First-principles data

Task: estimate the revTPSS result for tetragonal CdGeS2 (I4/mcm, No. 140) (+3.6% biaxial strain in the (001) plane).
Answer: DOS at the Fermi level 0.361 states/eV per atom